Crystal; Case; Theory; Remark; Result
amorphous Ga-Zn oxide (Ga:Zn = 1:5); "O vacancy (charge +1; the missing O was bonded to 4 Zn; nearest metals Zn at 1.7 Å, Zn at 1.9 Å, Zn at 2.1 Å, Zn at 2.5 Å and Zn at 3.4 Å)"; LAK on r2SCAN geometries; "not checked against measurements; a learned potential made the glass; this form is never the stable one in HSE06"; "In, Ga and H hyperfine-induced ESR width (SD of the full spectrum about its centre) 0.2 mT; root-mean-square width of the entire electron spin resonance spectrum arising from indium, gallium and hydrogen hyperfine interactions (neglecting the nucleus that broadens it most) 0.1 mT; fractional spin participation ratio in a supercell of approximately 150 atoms 0.072"
polar orthorhombic (Pca21) HfO2 with Al on 12.5% of the cation sites and compensating vacancies on 3.12% of the O sites; (111) film at -2% biaxial strain, one quasi-random Hf28Al4O62 cell; LDA; "not checked against measurements; a more distorted form of the stress-free polar phase is lower"; "orientationally averaged static dielectric constant, clamped cell 22.3; ε⊥ (static, normal to the film plane, fixed strain) 22.9; mean electronic dielectric constant 4.96; static dielectric constant along the long a axis at fixed strain 18.1; strain-clamped static dielectric constant εbb 22.8; static dielectric constant along the polar c axis at fixed strain 25.9"